compound & space group & system & theory & remark & result & experimental value \\
\hline
HfTaN$_2$ & R3m & - & PBE & - & density of states within about 0.2 eV of the Fermi level 0.430 states/eV per atom; mean Fermi velocity 5.208 10⁵ m/s & - \\
Ag5AsBr2 & R-3m, no. 166 & at a pressure of 1 GPa & PBEsol & - & density of states within about 0.2 eV of the Fermi level 0.221 states/eV per atom & - \\
MnSe & Fm-3m & at 3 GPa & PBEsol & - & density of states within about 0.2 eV of the Fermi level 0.627 states/eV per atom; mean Fermi velocity 5.673 10⁵ m/s; spin polarisation near the Fermi level -26.73 %; shear modulus (Hill average) 40.41 GPa; Young's modulus (Hill average) 101.0 GPa; elastic constant C11 164.9 GPa & - \\
SrHgF3 & R3c & - & r2SCAN & - & density of states within about 0.2 eV of the Fermi level 0.375 states/eV per atom & - \\
bcc iron & - & - & revPBE & - & density of states within about 0.2 eV of the Fermi level 0.923 states/eV per atom; mean Fermi velocity 4.213 10⁵ m/s; spin polarisation near the Fermi level 46.34 %; largest spin moment on one atom 2.139 μB & ordered moment 2.18 μB (for Fe, net of 3d and 4s parts, neutron diffraction) \\
barium disilicide & P6/mmm & - & TPSS & - & density of states within about 0.2 eV of the Fermi level 0.579 states/eV per atom; mean Fermi velocity 5.679 10⁵ m/s & - \\
AuSbSSe & R3m & - & PBE+D3(BJ) & - & density of states within about 0.2 eV of the Fermi level 0.706 states/eV per atom; mean Fermi velocity 4.125 10⁵ m/s & - \\
ordered K$_{0.5}$Na$_{1.5}$Ga$_3$ & I4mm & (001) plane strained biaxially by -1.5% & PBEsol & doubtful: the k-mesh, or the interpolation on it, may be too coarse & density of states within about 0.2 eV of the Fermi level 0.067 states/eV per atom & - \\
Ni$_4$AgCuSn$_2$ & R$\bar{3}$m & (10$\bar{1}$0) plane strained biaxially by -0.75% & PBEsol & - & density of states within about 0.2 eV of the Fermi level 0.582 states/eV per atom & - \\
Ta2NbN3 & Cm & -2.4% biaxial strain in the (001) plane & MS2 & doubtful & density of states within about 0.2 eV of the Fermi level 0.035 states/eV per atom & - \\
Ti2IrPtSi4 & Pm & +0.5% uniaxial strain along [010] & PBE & - & density of states within about 0.2 eV of the Fermi level 0.465 states/eV per atom; energy relative to the unstrained cell 0.163 meV/atom; uniaxial stress, positive in tension 0.606 GPa & - \\
La$_3$Pb & Pm$\bar{3}$m & - & PBEsol & - & density of states within about 0.2 eV of the Fermi level 1.375 states/eV per atom; shear modulus (Hill average) 24.46 GPa; Young's modulus (Hill average) 62.41 GPa; elastic constant C11 68.28 GPa; elastic constant C12 35.39 GPa; elastic constant C44 31.93 GPa & - \\